DFT results

- H-covered Si(111), reaction SiCl4(g) + H* → SiCl3* + HCl(g) (exchange with a surface group; the two bonds swap partners) at a surface Si atom, 1.15 nm² cell: transition-state theory on rev-vdW-DF2//r2SCAN+rVV10 (remark: not checked against measurements) base-10 log of the elementary-step rate constant, in s⁻¹, from the adsorbed initial state at 800 °C 2.0
- W(110) with 0.9 Cl per nm² on its terrace, etch step *WOCl + *Cl → WOCl2(g) (the W is an adatom, and takes Cl from the terrace), 1.13 nm² cell: transition-state theory on rev-vdW-DF2//r2SCAN+rVV10 (remark: not checked against measurements; a higher saddle may lie on the way; a lower path may exist; the products lie above the transition state) log10 of the rate constant for crossing the barrier (in s⁻¹) at 25 °C -8.5, log10 of the rate constant for crossing the barrier (in s⁻¹) at 250 °C 0.8, log10 of the rate constant for crossing the barrier (in s⁻¹) at 600 °C 5.7
- bare Al(111) surface, reaction Mo(CO)6 → Mo(CO)5* + CO* (dissociative adsorption), 1.10 nm² cell: transition-state theory on r2SCAN+rVV10 (remark: this method missed its lab check on barriers) log10[k(300 °C)/s⁻¹], starting from the adsorbed state 5.4, log10[k(400 °C)/s⁻¹], starting from the adsorbed state 6.4
- α-cristobalite SiO2(101) with 4.9 single silanols per nm², reaction O-MoCl4* + iPrOH → O-MoCl3(OiPr)* + HCl (co-reactant's ligand exchange; following O-H* + MoCl5 → O-MoCl4* + HCl; the grafted Mo is bonded to one O of the surface), 1.63 nm² cell: transition-state theory on HSE06-D3(BJ)//r2SCAN+rVV10 with a ωB97M-V cluster correction (remark: r2SCAN+rVV10 missed its lab check on barriers; the products lie above the transition state) log10[k(100 °C)/s⁻¹], starting from the adsorbed state 1.2, log10[k(200 °C)/s⁻¹], starting from the adsorbed state 3.5, log10[k(300 °C)/s⁻¹], starting from the adsorbed state 5.1, log10[k(400 °C)/s⁻¹], starting from the adsorbed state 6.1
- AlN(10-10), with one F on each top Al and one H on each top N, etch step *AlF + *N + HF(g) + H2O(g) → *AlF-F + *N-H + H2O(g) (HF splitting its H-F bond over AlF and N, with H2O as the proton's relay), 0.93 nm² cell: transition-state theory on r2SCAN+rVV10 (remark: not checked against measurements; the products lie above the transition state) log base 10 of the per-second reaction rate constant of the adsorbed species at 25 °C -25.5, log base 10 of the per-second reaction rate constant of the adsorbed species at 250 °C -10.1, log base 10 of the per-second reaction rate constant of the adsorbed species at 600 °C -1.9
- otherwise H-terminated Si0.5Ge0.5(001)-(2×1), coherently strained to Si (−2.0% strain), reaction Si2H6(g) → SiH3* + SiH3* (dissociative adsorption) at the two atoms of one dimer (bare Si and bare Si), 2.36 nm² cell: transition-state theory on ωB97M-V//r2SCAN+rVV10 (remark: r2SCAN+rVV10 missed its lab check on barriers; a lower path may exist; one random arrangement of the alloy) log10[k(800 °C)/s⁻¹], starting from the adsorbed state 8.7, log10[k(1000 °C)/s⁻¹], starting from the adsorbed state 9.3
- GaN(10-10) with coadsorbed OH (one on each surface Ga) and H (one on each surface N), etch step *Ga + *NH + HCl(g) + H2O(g) → *Ga-Cl + *NH-H + H2O(g) (HCl splitting its H-Cl bond over Ga and NH, with H2O as the proton's relay), 0.99 nm² cell: transition-state theory on r2SCAN+rVV10 (remark: not checked against measurements; the products lie above the transition state) log base 10 of the per-second reaction rate constant of the adsorbed species at 25 °C -15.8, log base 10 of the per-second reaction rate constant of the adsorbed species at 250 °C -4.4, log base 10 of the per-second reaction rate constant of the adsorbed species at 600 °C 1.6
- clean Ge(001)-2x1, reaction P (second layer) + Ge (top layer) → P (top layer) + Ge (second layer) (direct exchange between the top two layers; the two bonded atoms swap places directly, with no adatom or vacancy to help), 2.56 nm² cell: transition-state theory on RPBE//r2SCAN+rVV10 (remark: not checked against measurements; its electronic state is in doubt) log10(k/s⁻¹) from an intermediate at 300 °C 2.1, log10(k/s⁻¹) from an intermediate at 400 °C 3.8, log10(k/s⁻¹) from an intermediate at 500 °C 5.0
- clean (-111)-oriented slab of monoclinic HfO2, etch step *Hf + *OH + HBr(g) → *Hf-Br + H2O(g) (HBr turning OH into H2O; once the site has reacted with 1 HBr), 1.31 nm² cell: transition-state theory on r2SCAN+rVV10 (remark: not checked against measurements; the products lie above the transition state) log10 of the kinetic constant in s⁻¹ for the adsorbed molecule passing over the barrier at 25 °C 10.6, log10 of the kinetic constant in s⁻¹ for the adsorbed molecule passing over the barrier at 250 °C 11.4, log10 of the kinetic constant in s⁻¹ for the adsorbed molecule passing over the barrier at 600 °C 11.8
- otherwise H-covered germanium(001)-2×1, strained by −3.0% in-plane, reaction Cl* + H* → HCl(g) (recombinative desorption) with one atom from each of two neighbouring top atoms that aren't dimerised (GeH-Cl and GeH-H), 2.41 nm² cell: transition-state theory on RPBE//r2SCAN+rVV10 (remark: r2SCAN+rVV10 missed its lab check on barriers; a lower path may exist) log10 of the rate constant in s⁻¹ at 300 °C -0.2, log10 of the rate constant in s⁻¹ at 400 °C 1.8, log10 of the rate constant in s⁻¹ at 500 °C 3.3
- OH-terminated amorphous InGaZnO4 (6.9 OH/nm²), reaction O-H* + Si2Cl6 → O-Si(SiCl3)Cl2* + HCl (first ligand exchange; SiCl3 = trichlorosilyl), 1.16 nm² cell: transition-state theory on r2SCAN+rVV10 (remark: this method missed its lab check on barriers; a barrierless path may exist; a more strongly bound state lies off this path; one patch of a glass that a learned potential made; the products lie above the transition state) log10[k(100 °C)/s⁻¹], starting from the adsorbed state 7.6, log10[k(200 °C)/s⁻¹], starting from the adsorbed state 8.6, log10[k(300 °C)/s⁻¹], starting from the adsorbed state 9.3, log10[k(400 °C)/s⁻¹], starting from the adsorbed state 9.8
- biaxially strained (+1.5%) clean Si(001)-(2×1), reaction C (second layer) + Si (top layer) → C (top layer) + Si (second layer) (direct exchange between the top two layers; the two bonded atoms swap places directly, with no adatom or vacancy to help), 2.44 nm² cell: transition-state theory on HSE06-D3(BJ)//r2SCAN+rVV10 (remark: not checked against measurements; its electronic state is in doubt) log10(k/s⁻¹) from an intermediate at 400 °C 1.4, log10(k/s⁻¹) from an intermediate at 600 °C 4.1, log10(k/s⁻¹) from an intermediate at 800 °C 5.8, log10(k/s⁻¹) from an intermediate at 1000 °C 7.0